When Co$_{3}$Cu$_{2}$Ga$_{8}$ (space group Cmmm) is calculated with r²SCAN, the average Bader charge of Co is -0.45 e, the average Bader charge of Cu is -0.42 e and the average Bader charge of Ga is 0.27 e. We ran r²SCAN on YMgAlGe2 (space group P3m1) and found that its average Bader charge of Y is 1.73 e, its average Bader charge of Mg is 1.57 e, its average Bader charge of Al is 1.54 e and its average Bader charge of Ge is -2.42 e. When Mo$_{5}$V$_{4}$W$_{4}$ (space group C2/m) is calculated with r²SCAN, the average Bader charge of V is 0.61 e, the average Bader charge of W is -0.45 e and the average Bader charge of Mo is -0.13 e. We ran r²SCAN on La$_{3}$P$_{4}$Pd$_{4}$ (space group Immm) and found that its average Bader charge of La is 1.62 e, its average Bader charge of Pd is -0.46 e and its average Bader charge of P is -0.75 e. We ran r2SCAN+U on Fe$_{4}$LaO$_{12}$Sr$_{3}$ (space group Im$\bar{3}$m) and found that its average Bader charge of Sr is 1.64 e, its average Bader charge of La is 2.18 e, its average Bader charge of Fe is 1.96 e and its average Bader charge of O is -1.25 e. We ran r2SCAN+U on Cs$_{2}$I$_{5}$LiPu (space group Cmc2$_{1}$) and found that its average Bader charge of Cs is 0.83 e, its average Bader charge of Li is 0.90 e, its average Bader charge of Pu is 1.43 e and its average Bader charge of I is -0.80 e. When Rh$_{4}$Sn$_{13}$U$_{3}$ (space group Pm$\bar{3}$n) is calculated with r²SCAN, the average Bader charge of U is 1.43 e, the average Bader charge of Rh is -1.02 e and the average Bader charge of Sn is -0.02 e. We ran r²SCAN on Al$_{2}$Si$_{7}$Sr$_{5}$ (space group C2/m) and found that its average Bader charge of Sr is 1.34 e, its average Bader charge of Al is 1.28 e and its average Bader charge of Si is -1.33 e.